First-principles data

Q: What does r2SCAN+D3(BJ) give for In4SeS3 in No. 164 (+2% biaxial strain in the (0001) plane, other dimensions held)?
A: The average nearest-neighbour interatomic distance is 2.573 Å, the shortest S nearest-neighbour distance is 2.551 Å and the longest S–neighbour distance in the first coordination sphere is 2.551 Å.

Q: What does DFT (PBEsol) give for CuAu-ordered GaAlN2 in P-4m2 (+3% shear strain between [110] and [001])?
A: The average nearest-neighbour interatomic distance is 1.901 Å, the shortest N nearest-neighbour distance is 1.888 Å and the longest N–neighbour distance in the first coordination sphere is 1.956 Å.

Q: What does r2SCAN meta-GGA give for Sn2Si4C5Ge in No. 8 (+2.25% shear strain between [010] and [100])?
A: The average nearest-neighbour interatomic distance is 1.961 Å, the shortest C nearest-neighbour distance is 1.853 Å and the longest C–neighbour distance in the first coordination sphere is 1.997 Å.

Task: estimate the DFT-LDA result for Mn2Al2PbSn intermetallic in No. 99 (on the lattice of Mn2Al2PbGe).
Answer: average nearest-neighbour interatomic distance 2.521 Å and average Sn-site bond length (9 nearest neighbors) 2.741 Å

Task: estimate the DFT (PBE) result for V3Ge (vanadium germanide) in No. 223 (on the lattice of V3Sn).
Answer: average nearest-neighbour interatomic distance 2.556 Å and average Ge-site bond length (12 nearest neighbors) 2.776 Å

Task: estimate the DFT (PBEsol) result for TiMoAl4 intermetallic in No. 38 (+2% biaxial strain in the (010) plane, other dimensions held).
Answer: average nearest-neighbour interatomic distance 2.688 Å, shortest Al nearest-neighbour distance 2.668 Å and longest Al–neighbour distance in the first coordination sphere 2.937 Å

Q: What does DFT (PBEsol) give for WCo2 intermetallic in No. 139?
A: The average nearest-neighbour interatomic distance is 2.495 Å, the lattice parameter a is 3.031 Å, the length of lattice vector c is 7.803 Å and the average Co-site bond length (8 nearest neighbors) is 2.513 Å.

Task: estimate the DFT (PBE) result for GeSi2O6 in No. 21 (+2% uniaxial strain along [100], other dimensions held).
Answer: average nearest-neighbour interatomic distance 1.656 Å

Task: estimate the DFT (PBE) result for Ge2COS in No. 9 (+1.5% biaxial strain in the (001) plane, other dimensions held).
Answer: average nearest-neighbour interatomic distance 1.924 Å, shortest C nearest-neighbour distance 1.878 Å and longest C–neighbour distance in the first coordination sphere 1.896 Å

Q: What does DFT (PBE) give for RuPdGe2 (ruthenium palladium germanide) in No. 4 (+2.4% biaxial strain in the (001) plane, other dimensions held)?
A: The average nearest-neighbour interatomic distance is 2.496 Å, the shortest Pd nearest-neighbour distance is 2.538 Å and the longest Pd–neighbour distance in the first coordination sphere is 3.122 Å.

Task: estimate the DFT (PBEsol) result for zinc-blende BeSe in F-43m (+4.5% shear strain between [110] and [001]).
Answer: average nearest-neighbour interatomic distance 2.200 Å, shortest Be nearest-neighbour distance 2.200 Å and longest Be–neighbour distance in the first coordination sphere 2.249 Å

Q: What does r2SCAN meta-GGA give for Ru (+1.5% biaxial strain in the (10-10) plane, other dimensions held)?
A: The average nearest-neighbour interatomic distance is 2.672 Å, the shortest Ru nearest-neighbour distance is 2.672 Å and the longest Ru–neighbour distance in the first coordination sphere is 2.749 Å.